[DFT-PBEsol] LiNbO3-type MnSnO3: a = 5.363 Å, unit-cell parameter c = 14.07 Å, volumetric mass density = 6.299 g/cc, average nearest-neighbor distance ⟨dNN⟩ = 2.060 Å, shortest Sn–X distance (X in the first shell) = 2.059 Å, distance from Sn to its farthest first-shell neighbor = 2.133 Å
[PBE+D3(BJ)] Cu2PbP2Cl2 (Fmm2): calculated bandgap energy = 0.00 eV